DFT results

With PET-OMat-S (machine-learned potential), we obtain for Co₂Ir₃Mo in P6̄m2, hexagonal a wavenumber of the lowest-lying optical phonon at the Brillouin zone centre (negative if imaginary) of 61.85 1/cm.
With MACE-MPA-0 (machine-learned potential), we obtain for Ag₂SbAlSe₄ in Ama2, orthorhombic a wavenumber of the lowest-lying optical phonon at the Brillouin zone centre (negative if imaginary) of -37.17 1/cm.
Calculations on PdPt2BiTe in P21/m with PET-OMat-S (machine-learned potential) (remark: doubtful: it relaxed to a cell whose proportions differ from the given one's by over 8%) yield a wavenumber of the lowest-lying optical phonon at the Brillouin zone centre (negative if imaginary) of 32.29 1/cm.
Calculations on C₇H₇NO₃S in P1̄, triclinic (at a pressure of 6 GPa) with r2SCAN+D3(BJ) yield a wavenumber of the lowest-lying optical phonon at the Brillouin zone centre (negative if imaginary) of 76.81 1/cm.
With PBEsol, we obtain for TiMnRhGe in F-43m a wavenumber of the lowest-lying optical phonon at the Brillouin zone centre (negative if imaginary) of 216.8 1/cm.
Calculations on Al₅As₄Sb in I4̄, tetragonal with GFN1-xTB (tight binding) yield a wavenumber of the lowest-lying optical phonon at the Brillouin zone centre (negative if imaginary) of 64.99 1/cm.
With MEAM (force field), we obtain for NiCoFeMn in R3m, rhombohedral a wavenumber of the lowest-lying optical phonon at the Brillouin zone centre (negative if imaginary) of 92.39 1/cm.
With rVV10, we obtain for C20H20AsF6O4S12 in P-1 (at 2 GPa) a wavenumber of the lowest-lying optical phonon at the Brillouin zone centre (negative if imaginary) of 41.85 1/cm.
Calculations on MgPd6In in P4/mmm with HSE06 yield a wavenumber of the lowest-lying optical phonon at the Brillouin zone centre (negative if imaginary) of 79.63 1/cm.
With r2SCAN, we obtain for Ge2STe in R3m (+1.5% biaxial strain in the (0001) plane) a wavenumber of the lowest-lying optical phonon at the Brillouin zone centre (negative if imaginary) of 57.72 1/cm.
Calculations on PtNiCs₄Se₄ in Cm, monoclinic with SevenNet-l3i5 (machine-learned potential) yield a wavenumber of the lowest-lying optical phonon at the Brillouin zone centre (negative if imaginary) of 13.93 1/cm.
With EAM (force field), we obtain for NiCo₂Fe₉ in P4/mmm, tetragonal a wavenumber of the lowest-lying optical phonon at the Brillouin zone centre (negative if imaginary) of 105.2 1/cm.
Calculations on SnCa₂S₂Se₂ in I4/mmm, tetragonal with PET-OMat-S (machine-learned potential) yield a wavenumber of the lowest-lying optical phonon at the Brillouin zone centre (negative if imaginary) of -88.09 1/cm.
Calculations on CdCa₂SeO₆ in Fm3̄m, cubic with BEEF-vdW yield a wavenumber of the lowest-lying optical phonon at the Brillouin zone centre (negative if imaginary) of -234.0 1/cm.
With MACE-MPA-0 (machine-learned potential), we obtain for Ni₃Pd₂PtFe₄ in P4mm, tetragonal a wavenumber of the lowest-lying optical phonon at the Brillouin zone centre (negative if imaginary) of 51.04 1/cm.
With PET-OMat-S (machine-learned potential), we obtain for CsRbZnH4 in Cmcm a wavenumber of the lowest-lying optical phonon at the Brillouin zone centre (negative if imaginary) of -468.1 1/cm.